First-principles data

formula	symmetry	system	functional	remark	result
β-Si₃N₄	P6₃/m, #176	oxygen at the nitrogen position neighboring germanium at the silicon position, charge state -1, at the N site with 3 Si neighbors at 1.73 Å	r2SCAN meta-GGA	such values missed their lab check; the frozen core may make Si's shifts 10 to 20% too large	initial-state Si 2p core-level binding energy shift relative to the pristine crystal for an atom 2.8 Å from the defect center -0.73 eV; initial-state Si 2p core-level binding energy shift relative to the pristine crystal for an atom 2.9 Å from the defect center -0.22 eV; silicon 2p initial-state chemical shift in binding energy, referenced to the perfect lattice and averaged over the 2 atoms in the lower-valued of 2 distinct sets lying 3.0 Å from the centre of the defect -0.79 eV; initial-state chemical shift of the silicon 2p binding energy, referenced to the perfect lattice, for the atom with the higher value of 2 distinct kinds lying 3.0 Å from the centre of the defect -0.22 eV; Si 2p ΔBE (initial state, defective minus perfect crystal, 2-atom average at 3.3 Å from the defect center) -0.79 eV
diamond cubic Si	-	oxygen at an interstitial site neighboring fluorine at an interstitial site, charge state +1	r2SCAN meta-GGA	such values missed their lab check; one k-point can split like atoms by about 0.3 eV; the frozen core may make Si's shifts 10 to 20% too large	initial-state Si 2p core-level binding energy shift relative to the pristine crystal for an atom 1.2 Å from the defect center 1.71 eV; initial-state Si 2p core-level binding energy shift relative to the pristine crystal for an atom 2.3 Å from the defect center 1.48 eV; silicon 2p initial-state chemical shift in binding energy, referenced to the perfect lattice and averaged over the 2 atoms in the lower-valued of 2 distinct sets lying 2.9 Å from the centre of the defect 0.18 eV; initial-state chemical shift of the silicon 2p binding energy, referenced to the perfect lattice, for the atom with the higher value of 2 distinct kinds lying 2.9 Å from the centre of the defect 0.72 eV; Si 2p ΔBE (initial state, defective minus perfect crystal, 2-atom average at 3.4 Å from the defect center) 0.40 eV; initial-state Si 2p core-level binding energy shift relative to the pristine crystal for an atom 3.8 Å from the defect center 0.25 eV
α-quartz SiO₂	P3₂21, #154	zirconium at the silicon position neighboring fluorine at the oxygen position, charge state -1	r2SCAN meta-GGA	such values missed their lab check	initial-state Si 2p core-level binding energy shift relative to the pristine crystal for an atom 2.3 Å from the defect center -2.17 eV; O 1s ΔBE (initial state, defective minus perfect crystal, 2-atom average at 2.4 Å from the defect center) -1.50 eV; initial-state O 1s core-level binding energy shift relative to the pristine crystal for an atom 2.9 Å from the defect center -1.80 eV; initial-state O 1s core-level binding energy shift relative to the pristine crystal for an atom 3.1 Å from the defect center -1.23 eV; initial-state O 1s core-level binding energy shift relative to the pristine crystal for an atom 3.2 Å from the defect center -0.92 eV; initial-state O 1s core-level binding energy shift relative to the pristine crystal for an atom 3.3 Å from the defect center -0.67 eV
4H-SiC	P6₃mc, #186	nitrogen at the carbon position neighboring fluorine at the carbon position, polytype 4H, defect charge 0, on two C sites with C–Si distances of 1.89 Å (×4) and 1.88–1.90 Å (×4), respectively	r2SCAN meta-GGA	such values missed their lab check; the frozen core may make Si's shifts 10 to 20% too large	initial-state Si 2p core-level binding energy shift relative to the pristine crystal for an atom 3.3 Å from the defect center -0.04 eV